Computed values

Within LAK on r²SCAN geometries, an O atom (bonded to 1 Ga and 3 Zn; 3.28 Å from the defect) at an O vacancy holding one H (charge -1; as H on metal; the missing O was bonded to 1 Ga and 3 Zn; nearest metals Zn at 1.7 Å, Zn at 1.9 Å, Ga at 2.2 Å, Zn at 2.6 Å and Ga at 3.2 Å) in amorphous GaZnO_x (Ga/Zn = 1/1) (remark: such values missed their lab check; a learned potential made the glass; metals trap two of the electrons; the sign means little, as η is near 1) is found to have an oxygen-17 quadrupolar coupling C_Q of 1.67 MHz. An O atom (bonded to 1 In and 2 Ga; 3.64 Å from the defect) at interstitial H (charge +1; as a hydroxyl; nearest metals Ga at 2.5 Å, Ga at 2.5 Å, Ga at 2.8 Å, Ga at 2.8 Å and In at 3.0 Å) in amorphous In-Ga-Zn oxide (In:Ga:Zn = 1:4:1) was studied in HSE06 on r²SCAN geometries (remark: such values missed their lab check; a learned potential made the glass), where its oxygen-17 quadrupolar coupling C_Q equals 4.92 MHz. An O atom (bonded to 2 Ga and 1 Zn; 3.50 Å from the defect) at an O vacancy with one H 3.5 Å away (charge -1; as H on metal; the missing O was bonded to 2 Ga and 1 Zn; the metals nearest to the vacant site are Ga at 1.3 Å, Ga at 1.8 Å, Zn at 2.1 Å, Ga at 3.2 Å and Ga at 3.5 Å) in amorphous GaZnO_x (Ga/Zn = 2/1) was studied in DFT (r2SCAN) (remark: such values missed their lab check; a learned potential made the glass; metals trap two of the electrons), where its oxygen-17 quadrupolar coupling C_Q equals 3.04 MHz and its quadrupolar asymmetry equals 0.44. Within HSE06 on r²SCAN geometries, an O atom (bonded to 2 Ga and 1 Zn at 1.82 to 2.02 Å) in amorphous GaZnO_x (Ga/Zn = 5/1) (melt-quench model no. 3, without defects) (remark: such values missed their lab check; a learned potential made the glass) is found to have an oxygen-17 quadrupolar coupling C_Q of 6.73 MHz. An O atom (neighbours In at 2.08 Å (which has 5 O), In at 2.12 Å (5 O), In at 2.18 Å (5 O), In at 2.61 Å (6 O); 2.58 Å from the defect) at interstitial H (charge -1; as H on metal; nearest metals In at 1.9 Å, In at 1.9 Å, Ga at 2.3 Å, In at 3.2 Å and Ga at 3.3 Å) in amorphous InGaO_x (In/Ga = 2/1) was studied in HSE06 on r²SCAN geometries (remark: such values missed their lab check; a learned potential made the glass; usually not the lowest form at this charge), where its oxygen-17 quadrupolar coupling C_Q equals 3.87 MHz and its quadrupolar asymmetry equals 0.65. Within DFT (r2SCAN), an O atom (bonded to 2 In and 2 Zn; to 2 In and 1 Zn without the defect; 3.46 Å from the defect) at an O vacancy (charge +2; the missing O was bonded to 1 In, 1 Ga and 1 Zn; nearest metals Ga at 1.9 Å, Zn at 2.0 Å, In at 2.6 Å, Ga at 3.3 Å and Ga at 3.3 Å) in amorphous In-Ga-Zn oxide (In:Ga:Zn = 2:1:2) (remark: such values missed their lab check; a learned potential made the glass; includes a lasting rearrangement of the glass) is found to have an oxygen-17 quadrupolar coupling C_Q of -1.91 MHz and a quadrupolar asymmetry of 0.78. Within LAK on r²SCAN geometries, an O atom (bonded to 4 In; to 3 In without the defect; 2.64 Å from the defect) at an O vacancy (charge +2; the missing O was bonded to 3 In; nearest metals In at 2.3 Å, In at 2.3 Å, In at 2.4 Å, Zn at 3.1 Å and In at 3.6 Å) in amorphous In-Zn oxide (In:Zn = 2:1) (remark: such values missed their lab check; a learned potential made the glass) is found to have an oxygen-17 quadrupolar coupling C_Q of 2.90 MHz. An O atom (bonded to 3 In and 1 Zn; 3.93 Å from the defect) at interstitial H (charge -1; as a hydroxyl; nearest metals Zn at 2.4 Å, In at 2.6 Å, In at 2.7 Å, In at 3.0 Å and In at 3.3 Å) in amorphous multicomponent oxide with In, Ga and Zn cations in a mole ratio of 4:1:1 was studied in DFT (r2SCAN) (remark: such values missed their lab check; a learned potential made the glass; metals trap two of the electrons, and in HSE06 such forms are almost never as stable as charge +1; includes a lasting rearrangement of the glass), where its oxygen-17 quadrupolar coupling C_Q equals 3.40 MHz and its quadrupolar asymmetry equals 0.50. An O atom (bonded to 1 In and 2 Ga; 3.23 Å from the defect) at an O vacancy (charge 0; the missing O was bonded to 2 In and 2 Ga; nearest metals Ga at 1.0 Å, Ga at 2.2 Å, In at 2.2 Å, In at 2.8 Å and Ga at 3.2 Å) in amorphous InGaO_x (In/Ga = 1/5) was studied in HSE06 on r²SCAN geometries (remark: such values missed their lab check; a learned potential made the glass), where its oxygen-17 quadrupolar coupling C_Q equals 5.96 MHz. Within DFT (r2SCAN), an O atom (bonded to 4 In; to 3 In without the defect; 3.66 Å from the defect) at interstitial H (charge -1; as a hydroxyl; nearest metals In at 2.4 Å, In at 2.7 Å, In at 2.8 Å, In at 2.8 Å and Zn at 3.2 Å) in amorphous In-Zn oxide (In:Zn = 5:1) (remark: such values missed their lab check; a learned potential made the glass; it may ionize in a larger cell; metals trap two of the electrons, and in HSE06 such forms are almost never as stable as charge +1; includes a lasting rearrangement of the glass) is found to have an oxygen-17 quadrupolar coupling C_Q of -0.92 MHz and a quadrupolar asymmetry of 0.80. Within HSE06 on r²SCAN geometries, an O atom (bonded to 2 In and 1 Zn; to 2 In and 2 Zn without the defect; 3.57 Å from the defect) at an O vacancy with one H 2.6 Å away (charge -1; as H on metal; the missing O was bonded to 2 In and 2 Zn; the metals nearest to the vacant site are Zn at 1.6 Å, In at 1.9 Å, In at 2.1 Å, Zn at 2.5 Å and Zn at 3.5 Å) in amorphous multicomponent oxide with In, Ga and Zn cations in a mole ratio of 2:1:1 (remark: such values missed their lab check; a learned potential made the glass; metals trap two of the electrons, and in HSE06 such forms are almost never as stable as charge +1; the sign means little, as η is near 1) is found to have an oxygen-17 quadrupolar coupling C_Q of -5.60 MHz. An O atom (bonded to 3 In and 1 Zn; 2.97 Å from the defect) at an O vacancy with one H 3.7 Å away (charge -1; as H on metal; the missing O was bonded to 1 In, 1 Ga and 2 Zn; the metals nearest to the vacant site are Zn at 1.6 Å, In at 2.0 Å, In at 2.2 Å, Zn at 2.3 Å and Ga at 3.0 Å) in amorphous multicomponent oxide with In, Ga and Zn cations in a mole ratio of 4:2:3 was studied in HSE06 on r²SCAN geometries (remark: such values missed their lab check; a learned potential made the glass; it may ionize in a larger cell; metals trap two of the electrons, and in HSE06 such forms are almost never as stable as charge +1), where its oxygen-17 quadrupolar coupling C_Q equals 3.00 MHz. An O atom (bonded to 1 In and 2 Ga; 3.82 Å from the defect) at an O vacancy holding one H (charge +1; as H on metal; the missing O was bonded to 1 Ga and 3 Zn; nearest metals Zn at 1.6 Å, Ga at 2.3 Å, Zn at 2.5 Å, Ga at 3.0 Å and Zn at 3.2 Å) in amorphous multicomponent oxide with In, Ga and Zn cations in a mole ratio of 1:3:6 was studied in LAK on r²SCAN geometries (remark: such values missed their lab check; a learned potential made the glass), where its oxygen-17 quadrupolar coupling C_Q equals 4.50 MHz. An O atom (bonded to 2 In and 1 Ga; 2.73 Å from the defect) at interstitial H (charge -1; as a hydroxyl; nearest metals Zn at 2.5 Å, Ga at 2.7 Å, In at 2.7 Å, Zn at 2.7 Å and In at 2.9 Å) in amorphous multicomponent oxide with In, Ga and Zn cations in a mole ratio of 3:1:1 was studied in HSE06 on r²SCAN geometries (remark: such values missed their lab check; a learned potential made the glass; it may ionize in a larger cell; metals trap two of the electrons, and in HSE06 such forms are almost never as stable as charge +1), where its oxygen-17 quadrupolar coupling C_Q equals 2.01 MHz. Within HSE06 on r²SCAN geometries, an O atom (bonded to 4 In; 3.11 Å from the defect) at an O vacancy holding two H (charge 0; as two H on metals; the missing O was bonded to 3 In; nearest metals In at 2.2 Å, In at 2.3 Å, In at 2.4 Å, In at 3.2 Å and In at 3.2 Å) in amorphous In2O3 (remark: such values missed their lab check; a learned potential made the glass) is found to have an oxygen-17 quadrupolar coupling C_Q of 2.53 MHz. An O atom (bonded to 4 Zn; 3.10 Å from the defect) at an O vacancy holding two H (charge 0; as two H on metals; the missing O was bonded to 2 Ga and 1 Zn; nearest metals Ga at 1.8 Å, Zn at 2.0 Å, Ga at 2.8 Å, Zn at 3.2 Å and Zn at 3.3 Å) in amorphous GaZnO_x (Ga/Zn = 1/5) was studied in DFT (r2SCAN) (remark: such values missed their lab check; a learned potential made the glass; includes a lasting rearrangement of the glass; the sign means little, as η is near 1), where its oxygen-17 quadrupolar coupling C_Q equals -2.75 MHz and its quadrupolar asymmetry equals 0.91.